{"compound": "Ag16Be7NiGe8S32", "space_group": "C2", "method": "r2SCANh", "ΔHf [eV per atom]": -0.54}
{"compound": "TaWN", "space_group": "P4/nmm", "method": "r²SCAN", "ΔHf [eV per atom]": -0.83}
{"compound": "Lu4GeSe3", "space_group": "I4/mmm", "method": "r2SCAN+rVV10", "ΔHf [eV per atom]": -1.72}
{"compound": "BaLa2O4", "space_group": "Pnma", "method": "HSE06", "ΔHf [eV per atom]": -3.25}
{"compound": "VSbO4", "space_group": "Pbcn", "method": "r2SCAN+rVV10", "ΔHf [eV per atom]": -2.05}
{"compound": "CaB2C6", "space_group": "Fmm2", "method": "HSE06", "ΔHf [eV per atom]": -0.17}
{"compound": "Ti4TaIr", "space_group": "P4/mmm", "method": "r²SCAN", "ΔHf [eV per atom]": -0.31}
{"compound": "Y3ThP4", "space_group": "Cmmm", "method": "r2SCAN+rVV10", "ΔHf [eV per atom]": -1.86}